Simulation summary

Formula & Symmetry & Case & Theory & Remark & Result \\
\hline
tetragonal PbTiO₃ & P4mm & Pd substitutional on Pb (PdPb) & r2SCAN with HSE06 band edges & - & zero-phonon transition energy for hole capture by the q = -2 defect 2.20 eV; Franck-Condon shift dFC for capture of a hole by a center of charge -2 1.26 eV; PL FWHM (300 K, hole capture, initial charge -2) 0.65 eV \\
tetragonal GaAlSb₂ & P4̄m2 & Zr substitutional on Ga (ZrGa), an ordered alloy & r2SCAN+rVV10 with HSE06 band edges & this method missed its lab check & highest stable defect charge state 1 e; lowest stable charge state 0.00 e \\
cubic diamond (C) & - & lattice vacancy adjacent to a substitutional Mg dopant (VC–MgC), charge -2, spin 1, about D3d symmetry, nucleus: C with 4 C at 1.50 to 1.55 Å, 1.5 Å from the atom with the most spin, mean of 6 alike & DD-PBE0 on HSE06 geometries & - & ¹³C isotropic hyperfine parameter a_iso -4.67 MHz; anisotropic ¹³C HFC A_aniso (A∥ = A_iso + 2A_aniso) 0.40 MHz; net spin within the atom's Voronoi cell -0.002 electrons \\
(110) face of GaAs with no preadsorbed species & - & etch step *Ga + *AsH2 + HBr(g) → *Ga-Br + AsH3(g) (HBr turning AsH2 into AsH3; once the site has reacted with 2 HBr), 1.35 nm² cell & RPBE//r2SCAN+rVV10 & not checked against measurements; a better way to the gas may need less & desorption energy E_des of the volatile product 0.28 eV \\
a 4-atom Sn cluster on bare β-Si3N4(0001) & - & lowest form found, unreacted with the surface & DFT (PBEsol) & the same calculation in r2SCAN+rVV10 missed its lab check; the program warned about an electronic state; the surface is metastable, as it has a lower form & cluster binding energy per atom with respect to atoms in vacuum (> 0 if bound) 4.50 eV \\
Si & - & Fe at an interstitial site adjacent to a substitutional Ga dopant (Feᵢ–Ga_{Si}), net spin 4 μB at charge +1 and 3 μB at charge 0 & HSE06 hybrid DFT & - & (1+/0) CTL above the VBM 0.24 eV; (1+/0) CTL below the CBM 0.90 eV \\
amorphous InGaO_x (In/Ga = 1/1) & - & O atom (bonded to 3 In; 2.20 Å from the defect) at interstitial H (charge +1; as a hydroxyl; nearest metals In at 2.6 Å, In at 2.6 Å, In at 3.0 Å, In at 3.4 Å and In at 3.4 Å) & HSE06 on r2SCAN geometries & such values missed their lab check; a learned potential made the glass; the sign means little, as η is near 1 & nuclear quadrupole coupling constant C_Q of ¹⁷O -3.19 MHz \\
trigonal Ni₂Al₃ & P3̄m1 & Y substitutional on Al (YAl), the lowest of the inequivalent sites & r2SCAN meta-GGA & - & q_Bader(Y) 1.48 e; magnetic moment on the Y atom 0 μB; defect relaxation volume 14.6 Å^3; minimum Y-Ni distance 2.48 Å; minimum Y-Al distance 2.90 Å \\
P21/c monoclinic phase of HfO₂ with Ca dopants on 3.12% of cation sites and Ta co-dopants on 6.25% & - & stress-free, one quasi-random Hf29Ta2CaO64 cell & r2SCAN+rVV10 & not checked against measurements & K_VRH 186 GPa; Hill-averaged shear modulus 102 GPa \\
alpha-quartz GeO₂ & P3₁21 & F substitutional on O adjacent to a F substitutional on O (FO–FO), charge +1, spin 1/2, about C1 symmetry, nucleus: O with 2 Ge at 1.74 to 1.76 Å, 3.07 Å from the atom with the most spin & HSE06 hybrid DFT & this charge is never the stable one & ¹⁷O HFC principal value Aii (lowest in magnitude) -13.0 MHz; principal component of A(¹⁷O) with the second-largest magnitude -13.2 MHz; ¹⁷O HFC principal value Aii (greatest in magnitude) -22.0 MHz; core spin-polarisation contribution to A_iso(¹⁷O) 1.95 MHz \\
Si0.5Ge0.5(100), with OH on each dimer's Si and H on its Ge, on alternate sides of the row & - & surface Ge atom (bonded to H, Si and Ge, and to N of the adsorbate; 1.6 Å below the adsorbate-free surface's top heavy atom) beside reacted NF3 (split into F2N (on Ge) and F (on Si)), coverage 0.82 per nm² & r2SCAN+rVV10 & one random arrangement of the alloy; other products may be lower & Ge–H bond length 1.55 Å; Ge–Si bond length 2.39 Å; bond distance R(Ge–Ge) 2.43 Å; interatomic distance of the Ge-N bond (substrate to adsorbate) 2.00 Å \\
wurtzite AlN & P63mc & Hf on Al's site next to Hf on Al's site, in its lowest form at each charge & HSE06 hybrid DFT & the spin is unsure; it may have changed its form; not checked against measurements & (+1/0) charge transition level above the VBM at -2% biaxial strain in the (001) plane 4.708 eV \\
α-cristobalite SiO2(101) with 4.9 single silanols per nm² & - & band of the O-H stretch of OH bonded to Ru (one mode per cell) at the reacting site after the step O-Ru(C5H5)* + H2O → O-Ru(OH)* + CpH (earlier: RuCp2 binds at O-H and loses Cp as CpH), 1.6 nm² cell & r2SCAN+rVV10 & not checked against measurements; the product may have lower forms & infrared intensity I⊥ (per cell, field perpendicular to the surface plane) 23 km/mol \\
monoclinic HfO2 & P21/c & Mg on Hf's site next to Ti on Hf's site, net spin 0 μB at charge 0 and 1 μB at charge -1, in a metastable form at charge -1 & DD-r2SCAN & one charge is never the lowest (negative U); the host also self-traps holes; such values missed their lab check & PL FWHM (0 K, hole capture, initial charge -1) 0.59 eV \\
inward diffusion of C at the Si/Ti-terminated Ti5Si3(0001) surface & - & 2.1 C atoms/nm², from its most stable site up to 2.15 Å deep to that 2.15 to 4.3 Å deep & BEEF-vdW + harmonic transition-state theory on rescaled rev-vdW-DF2 geometries and vibrations & not checked against measurements & lg(k/s⁻¹) at 200 °C -25.0; lg(k/s⁻¹) at 300 °C -18.3; lg(k/s⁻¹) at 400 °C -13.7 \\
zinc-blende InP & F-43m & B on In's site next to interstitial H, charge 0, spin 1/2, about C3v symmetry, nucleus: P with 4 In at 2.55 to 2.56 Å, 4.02 Å from the atom with the most spin, mean of 3 alike & PBEsol on HSE06 geometries & this charge is never the stable one & net spin within the atom's Voronoi cell 0.026 electrons \\
β-Ga2O3 & C2/m & N on O's site next to interstitial H, on the O site with 3 Ga neighbours at a mean 1.87 Å, net spin 1 μB at charge +1 and 0 μB at charge 0, in a metastable form at charge +1 & DD-r2SCAN & one charge is never the lowest (negative U); from an extrapolated curve; such values missed their lab check & E_rel (q = +1, from the q = 0 geometry) 1.29 eV; Huang–Rhys factor in charge state +1, starting from the geometry of charge state 0 37 \\
cubic Sc2O3 & Ia-3 & Zr on Sc's site, on the Sc site with 6 O neighbours at a mean 2.12 Å, net spin 0 μB at charge +1 and 1 μB at charge 0 & HISS & one charge is never the lowest (negative U); such values missed their lab check & Franck-Condon photoionization energy for electron release from charge 0 2.15 eV; vertical transition energy for radiative hole capture, initial charge state 0 4.51 eV \\
amorphous GaZnO_x (Ga/Zn = 5/1) & - & O atom (neighbours Ga at 1.84 Å (which has 4 O), Ga at 2.01 Å (4 O), Zn at 2.05 Å (5 O), Ga at 2.23 Å (5 O); 2.58 Å from the defect) at an O vacancy (charge +2; the missing O was bonded to 3 Ga; nearest metals Ga at 2.1 Å, Ga at 2.6 Å, Ga at 2.7 Å, Ga at 2.9 Å and Ga at 3.8 Å), 1 eV broadening, energy scale calibrated to ZnO's measured peak & LAK with a full core hole on r2SCAN geometries & not checked against measurements; a learned potential made the glass; includes a lasting rearrangement of the glass & O K-edge absorption cross section at the 1st of 2 peaks 1.00 Mb; O K-edge absorption cross section at the 2nd of 2 peaks 0.83 Mb \\
single Na adatom on a MoS₂ monolayer & - & - & r2SCAN+rVV10 & may depend on the cell and k-mesh & nearest-neighbor S distance at the saddle point of the minimum-barrier hop 2.67 Å; adatom height at the transition state of the easiest hop, relative to the clean surface's outermost atom 2.09 Å; QTAIM (Bader) charge at the saddle point of the lowest-barrier hop 0.91 e; magnitude of the Hirshfeld atomic spin population N↑ − N↓ of the adatom at the easiest hop's saddle point 0.00 μB \\
reaction tmm* → CH2C(CH)CH2* + H* on Al/Ru-terminated RuAl(110) & - & tmm: trimethylenemethane & optB88-vdW//rev-vdW-DF2 & not checked against measurements & reaction energy E_rxn, non-interacting separate adsorbates 0.09 eV \\
amorphous In-Ga-Zn oxide (In:Ga:Zn = 2:3:1) & - & O atom (bonded to 1 In and 2 Ga; 3.10 Å from the defect) at an O vacancy with one H 2.1 Å away (charge -1; as H on metal; the missing O was bonded to 1 In and 2 Ga; the metals nearest to the vacant site are Ga at 1.6 Å, Ga at 1.6 Å, In at 2.3 Å, Ga at 3.5 Å and Ga at 3.8 Å) & HSE06 on r2SCAN geometries & such values missed their lab check; a learned potential made the glass; metals trap two of the electrons, and in HSE06 such forms are almost never as stable as charge +1 & nuclear quadrupole coupling constant C_Q of ¹⁷O 5.91 MHz \\
amorphous ZrSiO4 & - & one H2O molecule, at one cell's bottleneck, in a ring of 4 Zr, 3 Si and 7 O atoms, centred 1.6 Å from the nearest atom of the undisturbed glass, closest contact H to O 1.71 Å, at the transition state & r2SCAN+rVV10 & a learned potential made the glass; for the intact gas, which may also react with the glass & 7th highest harmonic frequency from the guest-only partial Hessian 360 cm^-1; 8th highest harmonic frequency from the guest-only partial Hessian 220 cm^-1 \\
aqueous cleavage of the Si-O bond of SiH2(SiH3)-OH (a cluster model of silicon) by F⁻ & - & 3 further explicit waters, etchant at 1 mol/L, associative path & ωB97M-V/SMD//B3LYP-D4 & this method missed its lab check & relative Gibbs energy of TS1 (Si-F formation, 25 °C, separated reactants taken as zero) 48.0 kJ mol⁻¹; Gibbs free energy of the product complex relative to the separated reactants at 25 °C 88.3 kJ mol⁻¹ \\